Crystal & Case & Method & Remark & Result \\
\hline
anosovite-type tritantalum pentanitride & Rh substitutional on Ta (RhTa), 8f site, 6-fold N coordination, ⟨d⟩ = 2.09 Å & r2SCAN with HSE06 band edges & - & ZPL energy for hole capture by the -2 charge state 1.21 eV; lattice reorganization energy λ (h⁺ capture, initial q = -2) 0.36 eV; average phonon energy ⟨ħω⟩ for hole trapping at a defect of charge -2 71 meV; lower-bound estimate of the Huang–Rhys parameter S for hole trapping in charge state -2 5.0; classical activation barrier to radiationless hole capture at a centre of charge -2 0.50 eV; emission FWHM at 300 K for hole capture in charge state -2 0.40 eV \\
cuprite (red copper oxide) & Zn substitutional on Cu complexed with the O vacancy (ZnCu–VO), most stable geometry for each charge state & DD-r2SCAN & not checked against measurements & relaxation volume of the defect with charge 0 -15.1 Å³ \\
O3 adsorbed at the bare (100) facet of ZrN & molecularly adsorbed at 0.73 per nm² & rev-vdW-DF2 & the same calculation in r2SCAN+rVV10 missed its lab check; the program warned about an electronic state; at best metastable, as a reacted form is lower in r2SCAN+rVV10 & adsorption energy (negative if bound) -5.27 eV \\
amorphous InGaZnO4 with 6.9 OH per nm² & band of the skeletal bend at Al bonded to four O (the lower in wavenumber of 2 such; 4 modes per cell) at the reacting site after the step O-AlMe(OiPr)* + H2O → O-Al(OH)(OiPr)* + CH4 (earlier: AlMe2(OiPr) monomer binds at O-H and loses Me as CH4), 1.2 nm² cell & r2SCAN+rVV10 & such values missed their lab check in r2SCAN+rVV10; one small patch, and a learned potential made the glass; the product may have lower forms & position of the band's lowest-lying mode in the harmonic approximation 427 cm⁻¹; highest harmonic normal-mode frequency within the band 462 cm⁻¹; harmonic wavenumber for polarization perpendicular to the surface 443 cm⁻¹; ν̃_harm for in-plane polarised light 448 cm⁻¹ \\